Computed values

Calculations on V_Ru on hcp Ru(10-12) (unreconstructed surface, lowest-energy termination) with RPBE (remark: the same calculation in r2SCAN missed its lab check on pure metals' adatoms) yield a hopping barrier along [010] of 1.08 eV, an E_a (E_f + E_m) for diffusion along [010] of 1.84 eV, a migration barrier across [010] of 2.06 eV and a Q (E_form + E_mig, diffusion ⊥ [010]) of 2.82 eV. Calculations on titanium diffusing by the vacancy mechanism in CoSi₂ in #225 (replacing cobalt, with a cobalt-site vacancy as its partner) with RPBE on r²SCAN geometries (remark: not checked against measurements; an upper bound; activation energies built on it missed their lab check) yield a migration barrier in all three dimensions of 2.33 eV and a maximum saddle-point energy of the dopant-moving jumps, with the lowest dopant–vacancy pair as zero of 1.63 eV. Calculations on diffusion of the interstitial Cu in bulk rock-salt TiN with DFT-PBEsol (remark: not checked against measurements) yield a barrier to migration of 1.27 eV. With DFT-PBEsol, we obtain for the Sc vacancy on Al/Sc-terminated L12 Al3Sc(100) (ideal cut, lowest-energy termination) (remark: the same calculation in r2SCAN missed its lab check on pure metals' adatoms) a saddle-point energy for migration relative to the initial site of 2.26 eV and an activation energy for diffusion (formation + migration), stoichiometric crystal at 300 °C of 2.82 eV. With RPBE, we obtain for diffusion of the Ni vacancy along the (111) twin boundary in MnP-type NiSi (remark: not checked against measurements) a migration barrier E_m, [1-10] direction of 1.58 eV, a migration activation energy in-plane, at right angles to [1-10] of 1.58 eV, a lowest activation energy for migration along the boundary minus that in the bulk of -0.24 eV and a migration barrier in the easiest direction minus the bulk's, plus the segregation energy of -0.54 eV. With DFT-r2SCAN, we obtain for interstitial aluminum (Alᵢ) in Al₂Y in #227 (remark: this method missed its lab check on diffusion in compounds) an activation barrier for hopping of 0.27 eV and an activation energy for diffusion (formation + migration), stoichiometric crystal at 300 °C of 4.13 eV. Calculations on the Al vacancy on Al/Y-terminated D019 Al3Y(10-10) (unreconstructed surface, lowest-energy termination) with DFT-r2SCAN (remark: this method missed its lab check on pure metals' adatoms) yield a hopping barrier along [001] of 0.92 eV and a diffusion activation energy Q = E_f + E_m along [001], stoichiometric crystal at 300 °C of 2.17 eV. Calculations on Auᵢ diffusion in wurtzite AlN (path: the lowest for long-range travel within one plane, charge -1) with DFT-HSE06 (remark: not checked against measurements) yield an activation barrier for hopping of 0.48 eV. With DFT-HSE06, we obtain for H migration by the interstitial mechanism in MgO in Fm-3m (path: the lowest for long-range travel, charge -1) (remark: not checked against measurements) an activation barrier for hopping of 0.87 eV, a migration volume ΔV_m = ∂E_m/∂P of 3.3 Å³, a dE_m/dε for in-plane biaxial strain, (001) plane (ε > 0 in tension, min. over orientations) of -218 meV/%, a strain derivative of the migration barrier for biaxial strain in the (001) plane (tensile positive), maximum over orientations of 39 meV/%, a minimum strain derivative of the migration barrier over orientations, uniaxial stress along [110] (tensile strain positive) of -156 meV/% and an upper limit over orientations of the slope of hopping barrier versus tensile strain, uniaxial loading along [110] of 18 meV/%. With PBEsol on r²SCAN geometries, we obtain for Sn migration by the vacancy mechanism in Ti2N in P42/mnm (on Ti's site, paired with a vacancy of Ti) (remark: not checked against measurements; activation energies built on it missed their lab check) an activation energy for migration in the [001] direction of 2.65 eV, an E_m (3D), upper bound of 3.09 eV and a maximum saddle-point energy of the dopant-moving jumps, with the lowest dopant–vacancy pair as zero of 2.43 eV. Calculations on diffusion of the Si vacancy along the metastable form of the coincidence interface of Si-terminated NiSi2(111) with N-terminated TiN(111) (surface cell ratio 7:12, misorientation 10.9°, ε1 = -2.8% and ε2 = -2.8% in TiN) with DFT-r2SCAN (remark: this method missed its lab check; an idealized interface; the clean interface may be only metastable) yield a migration barrier E_m, [-101] direction of 1.98 eV, a migration barrier E_m, [1-21] direction of 1.98 eV, a lowest activation energy for migration along the boundary minus that in the bulk of 0.59 eV and a migration barrier in the easiest direction minus the bulk's, plus the segregation energy of 0.57 eV. With DFT-PBEsol, we obtain for an aluminum vacancy (VAl) in Al in #225 (remark: the same calculation in r2SCAN missed its lab check on diffusion in compounds, but not in pure metals) an activation barrier for hopping of 0.64 eV and a diffusion activation energy Q (E_f + E_m) of 1.41 eV. Calculations on grain-boundary diffusion of the Ni self-interstitial atom in CsCl-type NiAl along the Σ3 (112) symmetric [1-10] tilt boundary with RPBE (remark: not checked against measurements) yield a migration barrier E_m, [1-10] direction of 0.07 eV, a migration barrier E_m, [11-1] direction of 0.82 eV, a lowest activation energy for migration along the boundary minus that in the bulk of -0.11 eV and a migration barrier in the easiest direction minus the bulk's, plus the segregation energy of -1.17 eV. Calculations on Ga migration by the interstitial mechanism in alpha-quartz SiO2 in P3221 (path: the lowest for long-range travel along one line, charge +1) with DFT-HSE06 (remark: not checked against measurements) yield an activation barrier for hopping of 0.04 eV, a migration volume ΔV_m = ∂E_m/∂P of 0.2 Å³, a strain derivative of the migration barrier for biaxial strain in the (001) plane (tensile positive) of -3 meV/%, a minimum strain derivative of the migration barrier over orientations, uniaxial stress along [100] (tensile strain positive) of -34 meV/% and an upper limit over orientations of the slope of hopping barrier versus tensile strain, uniaxial loading along [100] of 22 meV/%. With DFT-r2SCAN, we obtain for Sn migration by the interstitial mechanism in diamond cubic Si in Fd-3m (path: the lowest for long-range travel, charge +2) an activation barrier for hopping of 1.33 eV. With DFT-r2SCAN, we obtain for an aluminum monovacancy (VAl) in Al₂Ti in #65 (a < b setting) (remark: this method missed its lab check on diffusion in compounds) an activation energy for migration along [100] of 1.11 eV, a diffusion activation energy Q along the a axis, defect formation plus migration, stoichiometric composition at 300 °C of 2.91 eV, an E_m along b of 1.71 eV, an activation energy Q for diffusion ∥ b, defect formation energy plus migration barrier, stoichiometric compound at 300 °C of 3.51 eV, a migration barrier along c of 1.11 eV and an activation enthalpy for diffusion parallel to c, ΔH_f + ΔH_m, at stoichiometry and 300 °C of 2.91 eV. With DFT-PBEsol, we obtain for the Si adatom on Ni/Si-terminated fluorite NiSi2(110) (ideal, unreconstructed surface) (remark: the same calculation in r2SCAN missed its lab check on pure metals' adatoms; this ideal face wouldn't be stable in equilibrium) a hopping barrier along [-110] of 0.66 eV, a transition-state energy above the lowest-lying metastable state on the migration path along [-110] of 0.07 eV and a migration barrier across [-110] of 0.78 eV. With DFT-r2SCAN, we obtain for the silicon adatom on the mixed palladium–silicon termination of Fe₂P-type Pd₂Si(10-10) (unreconstructed surface, lowest-energy termination) (remark: this method missed its lab check on pure metals' adatoms; the crystal distorts easily, so it may depend on the cell) a hopping barrier along [001] of 0.79 eV, a diffusion activation energy Q = E_f + E_m along [001], stoichiometric crystal at 300 °C of 1.44 eV, a transition-state energy above the lowest-lying metastable state on the migration path along [001] of 0.52 eV, a migration barrier across [001] of 0.87 eV and a ΔE_f + ΔE_m for diffusive transport perpendicular to [001], stoichiometric crystal at 300 °C of 1.52 eV. Calculations on gold diffusing by the vacancy mechanism in TiSi₂ in #70 (on the Si sublattice, in a pair with one Si vacancy, cell setting with a < b < c) with optB86b-vdW on r²SCAN geometries (remark: not checked against measurements; activation energies built on it missed their lab check) yield an in-plane migration barrier, (001) plane of 1.15 eV, an E_m (3D), upper bound of 1.21 eV and a maximum saddle-point energy of the dopant-moving jumps, with the lowest dopant–vacancy pair as zero of 0.94 eV. With RPBE, we obtain for Bᵢ diffusion in Au in #225 (path: the lowest for long-range travel) an activation barrier for hopping of 0.60 eV. Calculations on Bᵢ diffusion in bcc Nb (path: the lowest for long-range travel) with RPBE (remark: an unconfirmed saddle) yield an activation barrier for hopping of 0.88 eV. With DFT-PBEsol, we obtain for interstitial silicon (Siᵢ) in TiSi in #62 (remark: the same calculation in r2SCAN missed its lab check on diffusion in compounds) an activation energy for migration along [100] of 0.68 eV, a diffusion activation energy Q along the a axis, defect formation plus migration, stoichiometric composition at 300 °C of 4.84 eV, an E_m along b of 1.61 eV, an activation energy Q for diffusion ∥ b, defect formation energy plus migration barrier, stoichiometric compound at 300 °C of 5.78 eV, a migration barrier along c of 1.61 eV and an activation enthalpy for diffusion parallel to c, ΔH_f + ΔH_m, at stoichiometry and 300 °C of 5.78 eV. With DFT-PBEsol, we obtain for Cu-Al divacancy in Cu₃Al in #59 (a < b setting) (remark: the same calculation in r2SCAN missed its lab check on diffusion in compounds; its lowest form is 2 × Cu vacancy plus Cu on Al's site; a lower path may exist) an activation energy for migration along [100] of 1.11 eV, a diffusion activation energy Q along the a axis, defect formation plus migration, stoichiometric composition at 300 °C of 3.49 eV, a diffusion barrier along [100] with the lowest metastable state along the pathway as the energy zero of 0.79 eV, a saddle-point energy relative to the unreconstructed defect, along a of 0.87 eV, an E_m along b of 1.12 eV and an activation energy Q for diffusion ∥ b, defect formation energy plus migration barrier, stoichiometric compound at 300 °C of 3.50 eV. Calculations on a single aluminum adatom on the aluminum/rhodium-terminated (211) face of CsCl-structured RhAl (ideal, unreconstructed surface) with RPBE (remark: the same calculation in r2SCAN missed its lab check on pure metals' adatoms; this ideal face wouldn't be stable in equilibrium) yield a hopping barrier along [01-1] of 1.20 eV, a diffusion activation energy Q = E_f + E_m along [01-1], stoichiometric crystal at 300 °C of 1.39 eV, a migration barrier across [01-1] of 1.27 eV and a ΔE_f + ΔE_m for diffusive transport perpendicular to [01-1], stoichiometric crystal at 300 °C of 1.47 eV.